clean AlN(10-10), reaction AlCl3(g) → AlCl2* + Cl* (dissociative adsorption; AlCl2 goes to the N atom and Cl to the Al atom) at two top atoms that face each other across a trough (bare Al and bare N), 1.23 nm² cell by transition-state theory on HSE06-D3(BJ)//r2SCAN+rVV10 (remark: r2SCAN+rVV10 missed its lab check on barriers) => log_10 k(1100 °C) for barrier crossing by the adsorbed reactant (k in s⁻¹) 11.9, log_10 k(1350 °C) for barrier crossing by the adsorbed reactant (k in s⁻¹) 12.1, log_10 k(1600 °C) for barrier crossing by the adsorbed reactant (k in s⁻¹) 12.2